Calculated properties

We ran DFT-HSE06 on the Fe interstitial (Fe_i) in diamond cubic elemental silicon (charge +1, spin 3/2, about C3v symmetry, nucleus: Si with 4 Si at 2.35 to 2.42 Å and 1 Fe at 2.43 Å, 2.43 Å from the atom with the most spin, mean of 3 alike) (remark: the isotropic part lacks core polarization) and found that its isotropic ²⁹Si hyperfine coupling a is -1.55 MHz and its axial ²⁹Si hyperfine coupling b (A∥ = a + 2b) is 1.03 MHz.
We ran DD-PBE0 on HSE06 geometries on interstitial Ti in 4H-SiC (P63mc) (4H polytype, charge +3, spin 1/2, about Cs symmetry, nucleus: Si with 4 C at 1.84 to 1.97 Å and 1 Ti at 2.54 Å, 2.54 Å from the atom with the most spin) (remark: the isotropic part lacks core polarization) and found that its isotropic ²⁹Si hyperfine coupling a is 3.87 MHz and its axial ²⁹Si hyperfine coupling b (A∥ = a + 2b) is 0.71 MHz.
We ran r2SCAN on HSE06 geometries on C on Si's site next to O on N's site in beta-Si3N4 (P63/m) (charge 0, spin 1/2, on the N site with 3 Si at a mean 1.73 Å, about Cs symmetry, nucleus: Si with 4 N at 1.73 to 1.78 Å, 2.9 Å from the atom with the most spin, mean of 2 alike) (remark: the isotropic part lacks core polarization) and found that its isotropic ²⁹Si hyperfine coupling a is -49.5 MHz and its axial ²⁹Si hyperfine coupling b (A∥ = a + 2b) is -3.40 MHz.
When a Be-on-Si substitution (Be_Si) in low quartz (silicon dioxide) (charge -1, spin 1/2, about C1 symmetry, nucleus: Si with 4 O at 1.61 to 1.63 Å, 3.51 Å from the atom with the most spin) is calculated with DFT-HSE06 (remark: the isotropic part lacks core polarization), the isotropic ²⁹Si hyperfine coupling a is 15.4 MHz and the axial ²⁹Si hyperfine coupling b (A∥ = a + 2b) is -1.80 MHz.
We ran DFT-HSE06 on a Si vacancy defect (Vac_Si) in zincblende SiGe (an ordered alloy, charge +1, spin 1/2, about C3v symmetry, nucleus: Si with 4 Ge at 2.40 to 2.41 Å, 2.41 Å from the atom with the most spin, mean of 3 alike) (remark: sensitive to the k-mesh; the isotropic part lacks core polarization) and found that its isotropic ²⁹Si hyperfine coupling a is -9.16 MHz and its axial ²⁹Si hyperfine coupling b (A∥ = a + 2b) is -4.30 MHz.